formula & symmetry & functional & atomic volume [Å³ per atom] \\
\hline
Sc$_2$SbSe & P4/mmm, No. 123 & TPSS & 23 \\
InGa$_2$Al$_3$Sb$_6$ & P3m1, No. 156 & r²SCAN & 30 \\